GeSi5 (space group P21/m, #11), (010)-oriented surface, 7.7 Å film with H-terminated surfaces
functional: DFT-PBEsol
surface energy relative to the bulk and H2 molecules: 0.191 J/m²